Computed values

Q: What does DFT (LDA) give for a (100) slab of tetragonal W$_2$RuPt (I4/mmm) (5.8 Å film) (remark: doubtful: it includes the strain energy of another functional's geometry)?
A: The γ$_{surf}$ is 3.9 J m-2.

Q: What does r²SCAN+rVV10 give for a substitutional lead impurity at the bismuth site (Pb$_\text{Bi}$) in triclinic Pd$_3$Bi$_2$MnO$_8$ (P-1) (1 in 4)?
A: The density of states within about 0.4 eV of the Fermi energy is 0.099 states/eV per atom, the spin polarization ratio near the Fermi energy is 6.79 %, the net magnetic moment of the simulation cell (spin only) is 5.858 μB and the maximum site-projected spin moment is 2.647 μB.

Task: estimate the DFT (r2SCAN) result for a (10-10) slab of trigonal Sc$_3$Ir$_2$Co (P-3m1) (11.6 Å film).
Answer: density of states within about 0.2 eV of the Fermi energy 0.407 states/eV per atom, spin polarization ratio near the Fermi energy -1.65 % and maximum site-projected spin moment 1.742 μB

Task: estimate the hybrid DFT (HSE06) result for a neutral Pt vacancy in Ti6PtSn (Pm-3) (32-atom cell).
Answer: density of states within about 0.4 eV of the Fermi energy 0.756 states/eV per atom

Task: estimate the r²SCAN+rVV10 result for CaIrO3-type NaCoF$_3$.
Answer: magnetic moment 0.6 μB per atom

Q: What does HISS give for a (10-11) slab of alpha-quartz GeO$_2$ (P3$_1$21) (10.3 Å film)?
A: The calculated E$_{gap}$ is 3.3 eV.
When bulk GeO2 (hexagonal, quartz type, P3121) is measured, the band gap is 6.6 eV.

Q: What does r²SCAN+SOC give for a (10-10) slab of hexagonal LuAgSn (P6$_3$mc) (8.0 Å film)?
A: The density of states within about 0.2 eV of the Fermi energy is 0.513 states/eV per atom.

Q: What does r²SCAN+rVV10 give for rhombohedral Hf$_2$PtNiSi$_2$ (R3m)?
A: The conduction-band effective mass is 1.16 mₑ.

Task: estimate the DFT (r2SCAN) result for a (110) slab of monoclinic Ti$_3$Al$_7$ (C2/m) (3.7 Å film).
Answer: γ$_{surf}$ 1.9 J m-2

Q: What does WC give for a (010) slab of monoclinic PbSnS$_2$ (C2/m) (16.4 Å film) (remark: doubtful: the cells may differ in a second way, such as a distortion that only some of them made, so their differences needn't come from the stated change)?
A: The calculated E$_{gap}$ is 0.7 eV.
As measured, bulk PbSnS2 (Pnma) has an optical gap of 1.05 eV.

Task: estimate the DFT (r2SCAN) result for Nb substituting for Fe (8-fold site) in Fe5Si3 (P63/mcm) (1 in 20).
Answer: density of states within about 0.4 eV of the Fermi energy 0.668 states/eV per atom, spin polarization ratio near the Fermi energy -53.81 %, net magnetic moment of the simulation cell (spin only) 37.07 μB and maximum site-projected spin moment 2.470 μB

Q: What does r²SCAN+rVV10 give for a neutral W-on-Mo antisite (site 1 of 2) in WMoSe3Te (Pmm2) (24-atom cell, from the pure elements)?
A: The formation energy E$_f$ is 0.4 eV.

Task: estimate the hybrid DFT (HSE06) result for a substitutional aluminum impurity at the tin site (Al$_\text{Sn}$) (next to 2 Ge and 2 Si) in triclinic Sn$_2$GeSi$_9$ (P1) (1 in 4).
Answer: calculated largest energy gap near the Fermi level 0.278 eV and calculated HOMO-LUMO energy gap ΔE$_{HL}$ 0.000 eV

Task: estimate the DFT (LDA) result for the (10-10) surface of YSc2S3 (P-3m1) (6.4 Å film).
Answer: workfunction 3.9 eV

Q: What does hybrid DFT (HSE06) give for the (110) surface of CsVCl6 (F-43m) (7.1 Å film)?
A: The electron affinity is 5.8 eV.

Task: estimate the DFT (r2SCAN) result for Sb substituting for Pt in a sheet of MnPt3O8 (1 in 9).
Answer: electron affinity 6.1 eV

Q: What does DFT (r2SCAN) give for hexagonal Sc$_3$PdAl$_3$Si$_2$ (P-62m)?
A: The atomic volume is 17 Å3/atom.

Q: What does DFT-PBEsol give for La4Ag3Au (Pm)?
A: The atomic volume is 27 Å3/atom.

Q: What does DFT (r2SCAN) give for a neutral vacant manganese site (Va$_\text{Mn}$) in rhombohedral MnFe$_4$Co$_3$ (R-3m) (32-atom cell)?
A: The average displacement of first-nearest-neighbor atoms away from the defect site is -0.078 Å and the maximum displacement of a host atom from its unrelaxed position is 0.161 Å.

Q: What does BLYP+D3(BJ) give for SrCa5O6 (C2/m) (remark: doubtful: it includes the strain energy of another functional's geometry)?
A: The E$_f$ is -3.5 eV atom⁻¹.

Task: estimate the r²SCAN+rVV10 result for a (11-20) slab of rhombohedral Ti$_3$NiS$_6$ (R-3) (8.6 Å film) (remark: doubtful: it includes the strain energy of another functional's geometry).
Answer: γ$_{surf}$ 0.8 J m-2

Task: estimate the r²SCAN+SOC result for a neutral N vacancy in Hf3GaN (Cmcm) (30-atom cell).
Answer: density of states within about 0.4 eV of the Fermi energy 0.535 states/eV per atom

Q: What does r²SCAN+D3(BJ)-ATM+SOC give for a substitutional phosphorus impurity at the arsenic site (P$_\text{As}$) (next to 2 Al and 2 B) in tetragonal AlBAs$_2$ (P-4m2) (1 in 16)?
A: The ΔE$_{sub}$ is -0.4 eV.

Task: estimate the DFT (LDA) result for a substitutional cobalt impurity at the selenium site (Co$_\text{Se}$) in beta-InSe (25% Co) (remark: doubtful).
Answer: net magnetic moment of the simulation cell (spin only) 0.172 μB and maximum site-projected spin moment 0.184 μB

Q: What does PBEsol+D3(BJ) give for a neutral vacant oxygen site (Va$_\text{O}$) (5-fold site) in monoclinic C$_2$BiO$_3$ (C2/m) (36-atom cell, from the pure elements) (remark: doubtful: it includes the strain energy of another functional's geometry)?
A: The formation energy E$_f$ is 3.5 eV.

Q: What does DFT (r2SCAN) give for a (11-20) slab of rhombohedral AuCu$_5$Sn$_6$ (R-3) (3.6 Å film)?
A: The average nearest-neighbour interatomic distance is 2.559 Å, the film thickness measured between the outermost atomic centers is 2.122 Å and the shortest nearest-neighbor distance is 2.517 Å.

Q: What does DFT-PBEsol give for monoclinic ordered RhPSe$_{0.5}$S$_{0.5}$ (P2$_1$) (remark: doubtful)?
A: The harmonic average of the effective mass of holes over crystal directions is 0.389 mₑ.

Task: estimate the DFT-PBEsol result for a (001) slab of monoclinic Sc$_3$Ag$_2$Ga$_4$ (C2/m) (7.3 Å film).
Answer: density of states within about 0.2 eV of the Fermi energy 0.687 states/eV per atom

Task: estimate the vdW-DF3-opt1 result for a substitutional lithium impurity at the palladium site (Li$_\text{Pd}$) (5-fold site) in tetragonal Ca$_2$RhPd$_3$Ge$_4$ (P-4m2) (8.33% Li).
Answer: density of states within about 0.4 eV of the Fermi energy 0.441 states/eV per atom

Q: What does SCAN+rVV10 give for a neutral vacant tin site (Va$_\text{Sn}$) (site 4 of 4) in trigonal ZrSn$_4$S$_2$Se$_8$ (P3m1) (45-atom cell, from the pure elements) (remark: doubtful: it includes the strain energy of another functional's geometry)?
A: The formation energy E$_f$ is 5.0 eV.

Q: What does DFT-PBEsol give for monoclinic LiFeSn$_2$O$_6$ (C2/c) (remark: not the ground state)?
A: The lowest optical-branch frequency at the BZ center (negative for an imaginary mode) is 87.69 cm-1.

Task: estimate the DFT-PBEsol result for Mg substituting for V in VIr3 (Pm-3m) (1 in 8).
Answer: density of states within about 0.4 eV of the Fermi energy 0.629 states/eV per atom